{"compound": "rhombohedral Te2As2Se", "space_group": "R-3m", "method": "PET-MAD-S 1.6+D3(BJ) (machine-learned potential)", "lowest optical phonon at the zone centre (negative if imaginary) [cm⁻¹]": 36.23}
{"compound": "Co5Cu2", "space_group": "Immm", "system": "(100) surface, 3.7 Å film", "method": "r2SCAN", "density of states within about 0.2 eV of the Fermi level [states/eV per atom]": 0.744, "spin polarisation near the Fermi level [%]": -71.45, "largest spin moment on one atom [μB]": 2.080}
{"compound": "β-MoB2", "space_group": "R-3m", "system": "Zr atom occupying a Mo lattice site, 1/8 substitution", "method": "PBEsol", "density of states within about 0.4 eV of the Fermi level [states/eV per atom]": 0.271}
{"compound": "YHf4Ru5", "space_group": "P4/mmm", "method": "vdW-DF2", "density of states within about 0.2 eV of the Fermi level [states/eV per atom]": 0.253}
{"compound": "ScAuZnAl", "space_group": "F-43m", "system": "(110) surface, 9.1 Å film", "method": "HSE06", "density of states within about 0.2 eV of the Fermi level [states/eV per atom]": 0.340}
{"compound": "Al4TeSeS2", "space_group": "Cm", "method": "rev-vdW-DF2", "formation energy [eV/atom]": -0.74}
{"compound": "rhombohedral GaPd2Ba", "space_group": "R-3m", "system": "(11-20) surface plane, 4.4 Å thick film", "method": "r2SCAN", "surface energy [J/m2]": 0.91}
{"compound": "MgHgSeTe", "space_group": "Pmm2", "method": "r²SCAN+D3(BJ)", "theoretical widest gap near the Fermi level [eV]": 0.812, "theoretical gap between filled and empty levels [eV]": 0.812}